DFT results

- LaPt3B [Pm-3m]: r2SCAN+rVV10 E_f -0.71 eV atom⁻¹
- F4K2Pd [No. 139]: r2SCAN+rVV10 E_f -2.39 eV atom⁻¹
- TlSbSe2 [C2/m]: r2SCAN+rVV10 E_f -0.39 eV atom⁻¹
- Cu4La3Rh4 [No. 71]: DFT-r2SCAN E_f -0.37 eV atom⁻¹
- Au5K [No. 191]: DFT-PBE E_f -0.23 eV atom⁻¹
- LaSeTeTl [No. 156]: r2SCAN+rVV10 E_f -1.44 eV atom⁻¹
- ordered USb1.5As0.5 [No. 115]: DFT-r2SCAN E_f -0.57 eV atom⁻¹
- HfReSi2 [No. 55]: DFT-r2SCAN E_f -0.62 eV atom⁻¹
- KNdTe4 [P4/nbm]: r2SCAN+rVV10 E_f -1.14 eV atom⁻¹
- AcGaIrSn2 [No. 107]: DFT-r2SCAN E_f -0.71 eV atom⁻¹
- RbInMo2O8 [P-3m1]: DFT-r2SCAN E_f -2.14 eV atom⁻¹
- Na5C2H3Cl5 [P2/m], no spin: DFT-r2SCAN E_f -1.42 eV atom⁻¹
- Cu4Ga4Tm3 [No. 71]: DFT-r2SCAN E_f -0.50 eV atom⁻¹
- Na2S2Zn [No. 72]: DFT-r2SCAN E_f -1.17 eV atom⁻¹
- Ca3NPo [No. 221]: r2SCAN+rVV10 E_f -1.15 eV atom⁻¹
- CuFe3Pd2Sb3 [No. 67]: DFT-r2SCAN E_f -0.09 eV atom⁻¹
- delafossite AgInO2 [R-3m]: optB86b-vdW E_f -1.15 eV atom⁻¹
- AsNb [No. 187]: r2SCAN+rVV10 E_f -0.81 eV atom⁻¹
- B2Ir2Os [No. 139]: DFT (LDA) E_f -0.02 eV atom⁻¹
- SeTh [No. 221]: DFT-r2SCAN E_f -1.55 eV atom⁻¹
- La2LiMnO6 [No. 148]: r2SCAN+U E_f -2.85 eV atom⁻¹
- SnSr2 [No. 62]: DFT-r2SCAN E_f -0.75 eV atom⁻¹
- NbPd8Ti [No. 166]: DFT-r2SCAN E_f -0.46 eV atom⁻¹
- AuIrSr2 [No. 225]: DFT-PBE E_f -0.31 eV atom⁻¹
- O3Rh2(II): DFT-r2SCAN E_f -0.89 eV atom⁻¹ [experiment: Rh2O3 (phase not stated): formation enthalpy = -91.5 kcal/mol (298 K)]
- CaCuI6Y [No. 5]: r2SCAN+rVV10 E_f -1.29 eV atom⁻¹
- LaAl3Ge [P4/mmm]: DFT-PBE E_f -0.38 eV atom⁻¹
- F6KLaSr [No. 44]: DFT-r2SCAN E_f -4.08 eV atom⁻¹
- CrSiO5 [Cmc21]: r2SCAN+rVV10 E_f -2.23 eV atom⁻¹
- DyInNi [No. 189]: DFT-r2SCAN E_f -0.56 eV atom⁻¹
- MgNi3SrZn [No. 187]: DFT-r2SCAN E_f -0.07 eV atom⁻¹
- B2CaRh3 [No. 191]: DFT-r2SCAN E_f -0.69 eV atom⁻¹